{"compound": "Nb5Sb4", "space_group": "I4/m", "method": "r²SCAN", "bulk resistivity at room temperature [micro-ohm cm]": 53.0}
{"compound": "Y2NiZn", "space_group": "P21/m", "method": "r²SCAN", "bulk resistivity at room temperature [micro-ohm cm]": 68.0}
{"compound": "ThRh2", "space_group": "P63/mmc", "method": "r²SCAN", "bulk resistivity at room temperature [micro-ohm cm]": 50.0}
{"compound": "Pt2Al3", "space_group": "P-3m1", "method": "r²SCAN", "bulk resistivity at room temperature [micro-ohm cm]": 6.0}
{"compound": "ZrGe2", "space_group": "Cmcm", "method": "r²SCAN", "bulk resistivity at room temperature [micro-ohm cm]": 27.0, "experiment": "resistivity 41.5 μΩ cm"}
{"compound": "Ta3C2", "space_group": "R-3m", "method": "r²SCAN", "bulk resistivity at room temperature [micro-ohm cm]": 14.0}
{"compound": "DyCuPb", "space_group": "P63mc", "method": "r²SCAN", "bulk resistivity at room temperature [micro-ohm cm]": 27.0}
{"compound": "Y5S7", "space_group": "C2/m", "method": "r²SCAN", "bulk resistivity at room temperature [micro-ohm cm]": 77.0}
{"compound": "LaIr3B2", "space_group": "P6/mmm", "method": "r²SCAN", "bulk resistivity at room temperature [micro-ohm cm]": 51.0}
{"compound": "ErBe13", "space_group": "Fm-3c", "method": "r²SCAN", "bulk resistivity at room temperature [micro-ohm cm]": 14.0}
{"compound": "Mn5Ga2Si", "space_group": "I4/mmm", "method": "GGA-PBEsol", "bulk resistivity at room temperature [micro-ohm cm]": 25.0}
{"compound": "rutile CrO2", "space_group": "P42/mnm", "method": "GGA-PBEsol", "bulk resistivity at room temperature [micro-ohm cm]": 84.0, "experiment": "resistivity 200 μΩ cm (rutile)"}
{"compound": "BaSrPd2In4", "space_group": "Amm2", "method": "r²SCAN", "bulk resistivity at room temperature [micro-ohm cm]": 27.0}
{"compound": "LaNi2In", "space_group": "Pmma", "method": "r²SCAN", "bulk resistivity at room temperature [micro-ohm cm]": 33.0}
{"compound": "α-MoSi2", "space_group": "I4/mmm", "method": "r²SCAN", "bulk resistivity at room temperature [micro-ohm cm]": 15.0, "experiment": "resistivity 22 μΩ cm (293 K)"}
{"compound": "CsCl-type IrGa", "space_group": "Pm-3m", "method": "PBEsol + spin-orbit coupling", "bulk resistivity at room temperature [micro-ohm cm]": 12.0}
{"compound": "Fe4CoGe2", "space_group": "R-3m", "method": "GGA-PBEsol", "bulk resistivity at room temperature [micro-ohm cm]": 20.0}
{"compound": "URh3B", "space_group": "Pm-3m", "method": "GGA-PBEsol", "bulk resistivity at room temperature [micro-ohm cm]": 27.0}
{"compound": "InTi3Se6", "space_group": "R-3", "method": "r²SCAN", "bulk resistivity at room temperature [micro-ohm cm]": 130.0}
{"compound": "Sc5AsS5", "space_group": "C2/m", "method": "r²SCAN", "bulk resistivity at room temperature [micro-ohm cm]": 26.0}
{"compound": "Hf5Te4", "space_group": "I4/m", "method": "GGA-PBEsol", "bulk resistivity at room temperature [micro-ohm cm]": 63.0}
{"compound": "YCoGa5", "space_group": "P4/mmm", "method": "r²SCAN", "bulk resistivity at room temperature [micro-ohm cm]": 15.0}
{"compound": "δ-YH2", "method": "r²SCAN", "bulk resistivity at room temperature [micro-ohm cm]": 16.0}
{"compound": "Li2AgSn2", "space_group": "I41/amd", "method": "PBEsol + spin-orbit coupling", "bulk resistivity at room temperature [micro-ohm cm]": 17.0}